First-principles data

Crystal & Case & Functional & Remark & Harmonic wavenumber [1/cm] \\
\hline
hydroxyl-terminated monoclinic HfO$_{2}$($\bar{1}$11) with 2.3 terminal and 2.3 bridged OH per nm² & band of the antisymmetric Hf-O stretch of O bonded to two Hf (mixed with the bend of OH bonded to two Hf; one mode per cell) at the reacting site after the step O-H* + HfCp2Cl2 → O-Hf(C5H5)2Cl* + HCl, 1.3 nm² cell & rev-vdW-DF2 & such values missed their lab check in r2SCAN+rVV10; the product may have lower forms & 723 \\